Simulation summary

Q: What does DFT-r2SCAN give for CdPtSi (cadmium platinum silicide) [Pnma, #62]?
A: The volume is 16.9 Å³ per atom.

Task: estimate the SevenNet-0 (machine-learned potential) result for Hf2ScPdCu2Zn3 [Amm2, #38].
Answer: shear modulus (VRH average) 22.48 GPa, Hill-averaged Young's modulus 63.38 GPa, highest Γ-point phonon frequency of the simulation cell 183.8 cm^-1, mixing enthalpy with respect to P-62m Hf3PdCu2Zn3 and P-62m Sc3PdCu2Zn3 -3.050 meV/atom, Voigt-Reuss-Hill Poisson ratio ν_VRH 0.410 and speed of sound (longitudinal, polycrystalline) 3.981 km s⁻¹

Task: estimate the rMS-RPBEl result for Fe4PdPtB4 [P4/m].
Answer: net spin moment 0.89 μ_B/atom

Q: What does BEEF-vdW give for Cs-site K in CsF2 (cesium fluoride) [I4/mmm, #139] (12.5% K substitution)?
A: The average DOS within approximately ±0.4 eV of the Fermi level is 0.837 states/eV per atom.

Q: What does LDA+U give for a (11-20)-oriented ilmenite-type nickel(II) titanate surface (film 10.0 angstroms in thickness) (remark: not the ground state)?
A: The net spin moment is 0.40 μ_B/atom.

Q: What does DFT (LDA) give for Ba2SrAlO (barium strontium aluminum oxide) [P4/mmm, #123]?
A: The average DOS within approximately ±0.4 eV of the Fermi level is 0.668 states/eV per atom.

Q: What does DFT-PBEsol give for a neutral vacant Pt site (next to 2 Cr, 2 Hf and 8 Pt) in HfCrPt6 intermetallic [P4/mmm, #123] (32 atoms/cell)?
A: The average DOS within approximately ±0.4 eV of the Fermi level is 0.837 states/eV per atom, the spin polarization P close to the Fermi level is 54.89 %, the total magnetic moment per cell is 11.24 Bohr magnetons and the maximum local spin moment is 2.999 Bohr magnetons.

Task: estimate the LAK result for N-site C (next to 3 In and 3 Nb) in In2TaNbN4 (indium tantalum niobium nitride) [P-6m2, #187] (6.25% C substitution).
Answer: average DOS within approximately ±0.4 eV of the Fermi level 0.157 states/eV per atom

Task: estimate the B3PW91 result for a neutral vacant O site (site 1 of 4) in HfGe3O8 [P2/m, #10] (48 atoms/cell).
Answer: theoretical widest DOS gap near the Fermi level EF 2.643 eV and theoretical occupied-unoccupied gap 2.643 eV

Q: What does PBEsol+D3 give for SrSbO3 [C2/m]?
A: The theoretical energy gap is 1.03 eV.

Task: estimate the DFT-r2SCAN result for Sn-site Ag in ilmenite-type zinc metastannate [R-3, #148] (1 out of 8).
Answer: substitution energy 6.57 eV

Q: What does r2SCAN+rVV10 give for cesium hexafluoroaurate [R-3m, #166]?
A: The ΔHf is -1.74 eV/atom.

Q: What does DFT-r2SCAN give for a (010)-oriented brookite titania surface [Pbca, #61] (film 4.6 angstroms in thickness)?
A: The surface energy is 0.94 J/m2.
As measured, TiO2 (brookite, Pbca) has a mean surface energy of 1 J/m² (calorimetry).

Task: estimate the DFT-HSE06 result for Ti-site Hf (13-fold site) in Ti4MnCu intermetallic [P4/mmm, #123] (1 out of 16).
Answer: substitution energy 0.43 eV

Task: estimate the PET-MAD-S 1.6 (machine-learned potential) result for Y4Lu4C3N [C2/m].
Answer: shear modulus (VRH average) 33.40 GPa, Hill-averaged Young's modulus 84.01 GPa, highest Γ-point phonon frequency of the simulation cell 505.4 cm^-1, mixing enthalpy with respect to R-3m Y8C3N and R-3m Lu8C3N -18.22 meV/atom, Voigt-Reuss-Hill Poisson ratio ν_VRH 0.258 and speed of sound (longitudinal, polycrystalline) 3.810 km s⁻¹

Q: What does DFT-HSE06 give for Bi-site Zr in NiPtBi2O8 (nickel platinum bismuth oxide) [P2/m, #10] (1 out of 4) (remark: doubtful: it includes the strain energy of another functional's geometry)?
A: The substitution energy is -6.81 eV.

Q: What does DFT (LDA) give for Ge-site Ga (9-fold site) in Y5Ge6 (yttrium germanide) [Cmmm, #65] (16.7% Ga substitution)?
A: The average DOS within approximately ±0.4 eV of the Fermi level is 0.527 states/eV per atom.

Q: What does vdW-DF3-opt1 give for the (010) facet of La2RhSn4 intermetallic [Amm2, #38] (film 11.5 angstroms in thickness)?
A: The work function Φ is 3.87 eV.

Task: estimate the DFT-PBEsol result for the (100) surface of La3CoBi [I4/mcm] (11.2 Å film).
Answer: surface energy 0.87 J/m2

Task: estimate the PET-MAD-S 1.6 (machine-learned potential) result for Mg5SSe4 [I-4].
Answer: shear modulus (VRH average) 18.07 GPa, Hill-averaged Young's modulus 48.29 GPa, elastic constant C11 68.64 GPa, elastic constant C12 36.29 GPa, elastic constant C13 42.41 GPa and elastic constant C33 62.59 GPa

Task: estimate the HSE12 result for Mn3Fe2Co intermetallic [Cmm2, #35] (remark: doubtful: the run may have ended in a false, metastable or unconverged electronic or spin state).
Answer: net spin moment 2.42 μ_B/atom

Task: estimate the DFT-PBEsol result for the (100) surface of Ru2Si [C2/m] (19.4 Å film).
Answer: work function Φ 4.24 eV

Q: What does DFT-PBEsol give for the (10-10) facet of β1-potassium hexafluorouranate(IV) (film 11.3 angstroms in thickness)?
A: The E_vac − E_CBM is 2.67 eV.

Task: estimate the HISS result for Lu substituting for V (site 3 of 3) in V5S8 [C2/m] (1 in 10).
Answer: total magnetic moment per cell 16 Bohr magnetons and maximum local spin moment 1.935 Bohr magnetons

Q: What does TASK give for a slab model of the (100) surface of CsHSe (thickness ≈ 10 Å, indices referred to the ordered cell, Na substituted for the outermost Cs)?
A: The ionization potential (IP) is 5.06 eV.

Q: What does PET-OMat-S (machine-learned potential) give for Co2Hf3Ge4 (cobalt hafnium germanide) [C2/m, #12]?
A: The ΔHf is -0.54 eV/atom.

Q: What does DFT-r2SCAN give for Y8FeSb3Te3Se [R-3m, #166]?
A: The ΔHf is -1.24 eV/atom.

Task: estimate the HSEsol result for the (110) facet of Co3Pt5 intermetallic [P4/mmm, #123] (film 3.8 angstroms in thickness) (remark: doubtful: the cells may be in different spin or electronic states, so their differences needn't come from the stated change).
Answer: net spin moment 1.15 μ_B/atom

Task: estimate the DFT-r2SCAN result for Pb substituting for Ga in Ta2Fe3Ga [P63/mmc] (1 in 6).
Answer: substitution energy 2.80 eV

Task: estimate the DFT (LDA) result for TaSe2 [P-6m2] (remark: doubtful: it includes the strain energy of another functional's geometry).
Answer: ΔHf -0.82 eV/atom

Task: estimate the rVV10 result for a sheet of Bi2Sb2S3Te3 [P2/m] (1 layer).
Answer: E_vac − E_CBM 5.12 eV

Task: estimate the r2SCAN+SOC result for neutral antisite Ga on the S sublattice in HfGaS (hafnium gallium sulfide) [P4/nmm, #129] (supercell size: 24 atoms, reference: pure elements) (remark: doubtful: it includes the strain energy of another functional's geometry).
Answer: defect formation enthalpy ΔHf 2.86 eV